Computed values

Q: What does r2SCAN give for CsZnAlSe3 (space group Pm)?
A: The magnetic moment is 0.00 μB/atom.

Q: What does HSE06 give for Ag2GeTe3 (space group Cc)?
A: The calculated least direct gap is 0.49 eV.